Calculated properties

With vdW-DF3-opt2, we obtain for Hf2TaZr3GaBi2 (Amm2) (remark: doubtful: it includes the strain energy of another functional's geometry) a ΔE_f of -0.33 eV per atom. Calculations on C substituting for N (next to 6 Ti) in HfTi2N3 (P4/nmm) (1 in 24) with DFT (r2SCAN) yield a density of electronic states g(E) within roughly 0.4 eV on either side of the Fermi level of 0.371 states/eV per atom. Calculations on Ga4AlAs4Sb (R3m) with SevenNet-l3i5 (machine-learned potential) yield a cell volume per atom of 24.9 Å³/atom. With DFT (r2SCAN), we obtain for the (101) surface of tungsten digermanide (I4/mmm) (9.2 Å thick layer) a density of electronic states g(E) within roughly 0.2 eV on either side of the Fermi level of 0.388 states/eV per atom. Calculations on an atomically thin sheet of yttrium bromide (R-3) (3L) with DFT (LDA) yield a calculated bandgap energy of 3.75 eV. With DFT (r2SCAN), we obtain for Sr5Sn2 (C2/c) a shortest interatomic contact of 3.343 Å. Calculations on the (010) surface of Mg5CdS6 (C2/m) (16.6 Å film) with hybrid DFT (HSE06) yield a calculated minimum direct energy gap of 2.377 eV. Calculations on substitutional Ga on the Al site in TiRhCuAl (F-43m) (1-in-8 replacement) with OFR2 yield a density of electronic states g(E) within roughly 0.4 eV on either side of the Fermi level of 0.676 states/eV per atom. With DFT (r2SCAN), we obtain for substitutional Si on the Ge site (site 2 of 2) in CdZnGe2As4 (I-4) (1-in-8 replacement) an a-axis lattice constant of 5.818 Å, a c of 11.23 Å, a ⟨d⟩ from the doped site to its 4 NNs of 2.383 Å and a volume change per atom of -0.621 %. With DFT (PBEsol), we obtain for Ni substituting for Cu in MgCu2SiSe4 (Pmn21) (1 in 8) a M_tot per cell of 1 Bohr magnetons and a maximum site-projected spin moment of 0.647 Bohr magnetons. With optB88-vdW, we obtain for a neutral vanadium vacancy in scheelite-type scandium vanadate (24-atom supercell) a M_tot per cell of 5 Bohr magnetons and a maximum site-projected spin moment of 0.969 Bohr magnetons. Calculations on lanthanum disilicate (P4_32_12) with DFT (PBEsol) (remark: doubtful) yield a harmonic mean of the directional hole effective masses of 2.292 m_0. Calculations on the (010) surface of La3GaO (C2/m) (8.7 Å thick layer) with DFT (r2SCAN) yield a γ_surf of 0.83 J/m^2. With hybrid DFT (HSE06), we obtain for the (001) surface of Ni6Cu5Al (Immm) (10.7 Å thick layer) a calculated bandgap energy of 0.00 eV. Calculations on Sc3ZrSb2 (P-4m2) with DFT (PBEsol) yield a density of electronic states g(E) within roughly 0.4 eV on either side of the Fermi level of 0.861 states/eV per atom. Calculations on the (101) surface of CuGa2Te4 (I-42m) (5.2 Å thick layer) with vdW-DF-cx (remark: doubtful: it includes the strain energy of another functional's geometry) yield a γ_surf of 0.55 J/m^2. With DFT (PBEsol), we obtain for Rb3Na2AuSb2 (R-3m) an elastic stiffness constant C13 of 8.79 GPa, an elastic stiffness constant C33 of 39.23 GPa, an elastic stiffness constant C44 of 8.12 GPa, a ν_H of 0.263, a longitudinal sound velocity v_l (polycrystalline) of 2.704 km/s and a transverse acoustic velocity v_T in polycrystalline form of 1.534 km/s. With hybrid DFT (HSE06), we obtain for the (11-20) surface of ScMoO2 (R-3m) (9.1 Å thick layer) (remark: doubtful: a missing or small moment may come from starting with too little spin, or none) a density of electronic states g(E) within roughly 0.2 eV on either side of the Fermi level of 0.313 states/eV per atom. With DFT (PBEsol), we obtain for substitutional Cr on the Ag site in delafossite silver aluminate (R-3m) (doped with 25% chromium) a calculated E_LUMO − E_HOMO of 0.000 eV. Calculations on CsTaI6 (C2/c) with hybrid DFT (HSE06) yield a calculated maximum bandgap in the neighbourhood of the Fermi energy of 1.796 eV and a calculated E_LUMO − E_HOMO of 1.796 eV. With BEEF-vdW, we obtain for a thin (110)-oriented layer of PdSn (around 10 angstroms thick, outermost tin swapped out for lead) a workfunction of 4.34 eV. With rSCAN, we obtain for a neutral Ir vacancy in V6IrAl (Pm-3) (32-atom cell, μ_i = μ_i(pure element)) (remark: doubtful: it includes the strain energy of another functional's geometry) an E_f of 5.65 eV. With r2SCAN-L, we obtain for O substituting for B in CrB4 (Immm) (1 in 24) a density of electronic states g(E) within roughly 0.4 eV on either side of the Fermi level of 0.230 states/eV per atom. With hybrid DFT (HSE06), we obtain for the (10-11) surface of YAlSi2 (P-3m1) (13.5 Å thick layer) (remark: doubtful) a density of electronic states g(E) within roughly 0.2 eV on either side of the Fermi level of 0.372 states/eV per atom.